Simulation summary

rutile CrO2 [P42/mnm], ε_[001] = +0.5%, uniaxial by LDA → density of states within about 0.2 eV of the Fermi energy 0.251 states/eV per atom, spin polarization P close to the Fermi level 99.36 %, largest on-site spin moment 1.954 μB